DFT results

crystal & system & theory & remark & W 4f7/2 core-level binding energy relative to EF (calibrated against one experimental peak) [eV] & binding energy offset of the tungsten 4f7/2 photoemission peak from the substrate's own peak [eV] \\
\hline
bare (110)-oriented tungsten surface & surface W atom (bonded to 10 W, and to 2 Cl of the adsorbate; 0.1 Å above the adsorbate-free surface's top heavy atom) beside the adsorbed product of the step WCl4* → WCl3* + Cl* (earlier: WCl5 dissociates at its bond to Cl), coverage 0.88 per nm² & RPBE ΔSCF on r²SCAN+rVV10 geometries & its lab check passed, but had no case like this; the product may have lower forms & 31.40 & 0.01 \\